Computed values

## hexagonal Co3Sn2Y [P6/mmm, hexagonal]
r²SCAN results
smallest spin wave velocity: 28 km s⁻¹

## monoclinic Bi3Cr4LaO12 [Pm, monoclinic]
r²SCAN results
smallest spin wave velocity: 8.6 km s⁻¹

## hexagonal Ge3V2Zr3 [P6_3/mcm, hexagonal]
r²SCAN results
remark: The state that began with all its spins parallel has lost its moments, and lies 117 meV per spin above this order in r2SCAN, which is far less than parallel spins do in the model. So its spins don't follow the model, and none of these values can be relied on
smallest spin wave velocity: 130 km s⁻¹

## tetragonal Al3Fe2Zn [P4/mmm, tetragonal]
r²SCAN results
remark: The state that began with all its spins parallel has lost its moments, and lies 73 meV per spin above this order in r2SCAN, which is far less than parallel spins do in the model. So its spins don't follow the model, and none of these values can be relied on
smallest spin wave velocity: 100 km s⁻¹

## monoclinic AgCuFeO4 [C2/m, monoclinic]
r²SCAN results
smallest spin wave velocity: 9.9 km s⁻¹

## BaAcCrO4 [I4mm]
r²SCAN results
smallest spin wave velocity: 0.25 km s⁻¹

## orthorhombic FeMgSc3 [Pmma, orthorhombic]
r²SCAN results
smallest spin wave velocity: 29 km s⁻¹

## Sr2CoRhO5 [Cmc21]
r²SCAN results
smallest spin wave velocity: 0.82 km s⁻¹

## orthorhombic CoNiV [Cmcm, orthorhombic]
r²SCAN results
smallest spin wave velocity: 15 km s⁻¹

## orthorhombic AsBa2Fe4P3 [Amm2, orthorhombic]
r²SCAN results
smallest spin wave velocity: 25 km s⁻¹

## KNaMnO2 [Cccm]
r²SCAN results
smallest spin wave velocity: 3.8 km s⁻¹

## monoclinic IrO6Y2 [P2_1/c, monoclinic]
r²SCAN results
smallest spin wave velocity: 1.3 km s⁻¹

## ThFe2Si2 [I4/mmm]
r²SCAN results
remark: With all its spins parallel, the crystal lies 43 meV per spin above this order in r2SCAN, which is far less than in the model. So its spins don't follow the model, and none of these values can be relied on
smallest spin wave velocity: 38 km s⁻¹